SiH4 adsorbed on bare W(110), coverage 0.88 per nm², intact; RPBE (remark: the same calculation in r2SCAN+rVV10 missed its lab check; partly dissociated, with a bond stretched by over 18%; at best metastable, as a reacted form is lower in r2SCAN+rVV10); adsorption energy, negative when adsorption is favourable -2.18 eV
SiBr(CH₃)₃ on Mo(110); optB88-vdW//rev-vdW-DF2 (remark: the same calculation in rev-vdW-DF2 missed its lab check); surface binding energy of the adsorbate, Eb (negative if bound) -0.88 eV; formation energy with CH₄(g), SiH₄(g), HBr(g) and H₂(g) as reference species -1.23 eV